First-principles data

[r²SCAN+rVV10] rhombohedral SnSbSe₃ [R3m]: V/N = 26.4 Å^3/atom
[DFT (r2SCAN)] tetragonal In₃GaTe₄ [I4̄2m]: calculated direct band gap = 0.16 eV
[DFT (r2SCAN)] monoclinic Ni₃RuSi₂ [P2₁/m]: ΔH_f = -0.52 eV/atom
[DFT (r2SCAN)] Rh2HfSi [Cmcm], (131) surface: E_surf = 2.02 J m⁻²
[DFT (r2SCAN)] tetragonal SrIr₂Si₂ [I4/mmm]: net magnetization = 0.00 μB/atom
[DFT (r2SCAN)] orthorhombic YPt₄ [Imma] (remark: with spin-orbit coupling): energy above the lowest-energy combination of other phases = 43 meV per atom
[DFT (r2SCAN)] RaCa2Y6O12 [P-6]: phonon mean-free-path at a normalised accumulated thermal conductivity of 0.5 at 300 K (Peierls–Boltzmann equation, r²SCAN) = 25.2 nm, direction-averaged phonon thermal conductivity of the isotopically pure crystal at 300 K from the Boltzmann transport equation with r2SCAN = 3.95 W/m-K, 4-phonon to total scattering rate ratio for heat-carrying modes (phonon BTE, r2SCAN, 300 K) = 6.4 %
[r²SCANh] GdFeO3-type lanthanum titanium trioxide: calculated band gap = 1.25 eV; vs experiment: band gap = 0.2 eV (orthorhombic perovskite, Pbnm)
[r²SCAN+U] tetragonal Rb₃CuO₂ [P4₁2₁2]: shear modulus of elasticity = 11 GPa, Young's modulus E = 28 GPa
[anisotropic Eliashberg theory in r²SCAN] ZrGa3 [I4/mmm], spin-orbit: if heavy: T_c (anisotropic Eliashberg, r2SCAN, any SOC correction included) = 0.0 K
[DFT (r2SCAN)] L21 Pd₂ZrAl: √⟨v_F²⟩ = 4.69 10⁵ m/s, a-axis plasma frequency = 4.69 eV, plasma frequency along the b axis = 4.69 eV, intraband plasma frequency for c-axis polarisation = 4.69 eV
[MPB, on r²SCAN with the gap of HSE06] monoclinic Zr₃TiSn₄O₁₂ [Pm]: minimum pitch between two waveguides at 633 nm = 768 nm
[DFT (r2SCAN)] cubic potassium hexaboride [Pm3̄m]: shear modulus of elasticity = 113 GPa, Young's modulus E = 266 GPa
[strained cells' stresses (r²SCAN+rVV10)] tetragonal Mg₄CdSe₅ [I4̄], temperature: 600, bands: hse06, carriers: electrons, doping: 19: longitudinal elastic modulus (AMSET input) = 73 GPa
[DFT (r2SCAN)] monoclinic GaSiO₃(111̄) surface [C2/c]: ionization energy = 7.43 eV
[DFT (r2SCAN)] rhombohedral Cs₂Li₂As [R3̄m]: minimum plasma energy over polarizations = 1.23 eV, median-to-maximum ratio of the plasma frequencies along the three principal axes = 1, planar-surface α_s = 80 %, visible light transmission (VLT) at 10 nm film thickness = 78 %, quasi-static Q_LSPR (−ε_1/ε_2) at 633 nm = 0.00, R(633 nm) = 16 %
[r²SCAN+rVV10] V-phase Sc₂AlSi₂(110) surface: E_surf = 1.63 J m⁻²
[DFT (r2SCAN)] NbNi3 [Pmmn], (100) surface, no spin: E_surf = 2.38 J m⁻²
[DFT (r2SCAN)] tetragonal BaSrMo₂O₆ [P4/mmm]: V/N = 13.0 Å^3/atom
[DFT (r2SCAN)] orthorhombic Hf₃GaN(010) surface [Cmcm]: WF = 4.93 eV
[Boltzmann equation in r²SCAN+rVV10] AgHg2InSe4 [I-42m], temperature: 300, grain: 20: mean relative spectral width of the phonon modes at 300 K from Boltzmann transport theory at the r²SCAN level = 10.29 %
[DFT (r2SCAN)] ThAl4C4 [I4/m], (130) surface: E_surf = 1.53 J m⁻²
[DFT (r2SCAN)] MgCr2B6 [Immm]: spin polarization of the current (negative for minority spin) = 0.00 %, min. plasma freq. over all directions = 2.53 eV, largest principal plasma frequency = 3.40 eV, product of bulk resistivity and electron mean free path = 17.4 10⁻¹⁶ Ω m², resistivity–mean free path product along the most favorable axis = 14.1 10⁻¹⁶ Ω m², resistivity–mean free path product along the least favorable axis = 25.4 10⁻¹⁶ Ω m²
[r²SCAN+rVV10] tetragonal Ni₆SbTe₂ [I4̄m2]: D_calc = 8.53 g/cm³, energy above the lowest-energy combination of other phases = 96 meV per atom, cohesive energy = 4.22 eV/atom, DOS(E_F) = 0.56 per eV per atom